Computed values

Within ωB97M-V/SMD//B3LYP-D4, Int2 (Zr(OH)F2-OZr(OH)3 + H3PO4, Zr–O cleavage, ZrO2 cluster model, aq.) (3 further explicit waters, etchant at 1 mol/L, a path on which the metal first binds the new group; at this point: with the bond whole and a new group other than water on the metal) is found to have a WBI(Zr–O_leaving) of 0.40, an IAO net charge q(Zr) of the central atom of 1.83 e and a q_IAO(leaving O) of -0.80 e.